| Compound | Symmetry | System | Theory | Remark | Cell spin magnetic moment [Bohr magnetons] | Maximum site-projected spin moment [Bohr magnetons] |
|---|---|---|---|---|---|---|
| orthorhombic Ta2O5 | Pbam | point defect Hf_Ta, 1 out of 8 | PBEsol+U | doubtful: the moment doesn't fit the electron count, so bands are partly filled on this k-mesh | 0.554 | 0.122 |
| triclinic TiSiN2O | P1 | point defect Vac_N^{0} (next to 1 Si and 2 Ti), 30-atom simulation cell | DFT (LDA) | - | 0.999 | 0.391 |
| trigonal TiPb2S6 | P-3m1 | point defect N_S (site 1 of 3), 16.7% N doping | PBE+D3(BJ) | doubtful: the moment doesn't fit the electron count, so bands are partly filled on this k-mesh | 0.890 | 0.365 |
| rhombohedral Li2TaNbO6 | R3 | point defect Vac_Li^{0} (site 2 of 2), 40-atom simulation cell | PW91 | - | 1 | 0.127 |
| monoclinic Ga3Al2P4As | Cm | point defect Ga_P^{0} (site 3 of 4), 30-atom simulation cell | DFT-PBEsol | doubtful: the moment doesn't fit the electron count, so bands are partly filled on this k-mesh | 0.745 | 0.127 |
| triclinic SiSSe | P1 | point defect P_Se (site 1 of 4), 25% P doping | DFT-PBEsol | - | 1 | 0.292 |
| trigonal ordered Hf0.5Zr0.5S2 | P-3m1 | point defect Sb_Zr, 1 out of 4 | PBE+D3(BJ) | doubtful: the moment doesn't fit the electron count, so bands are partly filled on this k-mesh | 0.556 | 0.074 |
| rhombohedral ordered Ge1.5Si1.5N4 | R3 | point defect N_i^{0}, 28-atom simulation cell | DFT-PBEsol | - | 1 | 0.290 |